Simulation summary

a shorted capacitor of polar (Pca21) Hf0.5Zr0.5O2 (001) on Ti-ended TiN(111) and under RuAl(110) (8 cation planes thick, ordered alloy, rock-salt TiN and CsCl-type RuAl strained to fit the film, abrupt single-domain model, polarization counted from cubic fluorite) was studied in r²SCAN+rVV10 (remark: not checked against measurements), where its lower principal strain of the bottom electrode to fit the film (positive if tensile) equals 1.2 %, its higher principal strain of the bottom electrode to fit the film (positive if tensile) equals 1.4 %, its lower principal strain of the top electrode to fit the film (positive if tensile) equals 1.6 % and its higher principal strain of the top electrode to fit the film (positive if tensile) equals 3.4 %.